Calculated properties

When AgRh3Pt5 (Fmm2) is calculated with r²SCAN, the transverse acoustic velocity v_T in polycrystalline form is 2.218 km/s and the elastic Debye temperature θ_D is 301.2 K.
We ran PBEsol on Y₄Sn₃Si₅ (C2) and found that its transverse acoustic velocity v_T in polycrystalline form is 1.957 km/s and its elastic Debye temperature θ_D is 233.4 K.
When Sr₄Li₄Cu₃AgO₈ (Pm) is calculated with SevenNet-0 (machine-learned potential), the transverse acoustic velocity v_T in polycrystalline form is 2.018 km/s and the elastic Debye temperature θ_D is 275.1 K.
We ran PBEsol on In₃GaNAs₃ (Cm) and found that its transverse acoustic velocity v_T in polycrystalline form is 2.213 km/s and its elastic Debye temperature θ_D is 258.6 K.
When Al₄As₃P (Pm3̄m) is calculated with SevenNet-0 (machine-learned potential), the transverse acoustic velocity v_T in polycrystalline form is 3.076 km/s and the elastic Debye temperature θ_D is 389.7 K.
When Nb₂Co₃Zn₂ (R3̄m) is calculated with PBEsol, the transverse acoustic velocity v_T in polycrystalline form is 2.249 km/s and the elastic Debye temperature θ_D is 316.0 K.
We ran PET-OMAD-S (machine-learned potential) on BeMg₂TeSeS (Cm) and found that its transverse acoustic velocity v_T in polycrystalline form is 2.304 km/s and its elastic Debye temperature θ_D is 268.4 K.
When Al₄PAsSb₂ (P3m1) is calculated with PBEsol, the transverse acoustic velocity v_T in polycrystalline form is 2.948 km/s and the elastic Debye temperature θ_D is 333.4 K.
We ran MACE-MPA-0 (machine-learned potential) on Hf₃ZrTa₂W₂Si₄ (Pm) and found that its transverse acoustic velocity v_T in polycrystalline form is 3.004 km/s and its elastic Debye temperature θ_D is 386.7 K.
When Rh₈Ni₆SnGe (Cmmm) is calculated with MACE-MPA-0 (machine-learned potential), the transverse acoustic velocity v_T in polycrystalline form is 2.666 km/s and the elastic Debye temperature θ_D is 375.9 K.
We ran PBEsol on ScTi₂Co₃ (P4/mmm) and found that its transverse acoustic velocity v_T in polycrystalline form is 2.781 km/s and its elastic Debye temperature θ_D is 392.0 K.
We ran MACE-MPA-0 (machine-learned potential) on TiMo₅N₆ (I4/mmm) and found that its transverse acoustic velocity v_T in polycrystalline form is 3.545 km/s and its elastic Debye temperature θ_D is 517.1 K.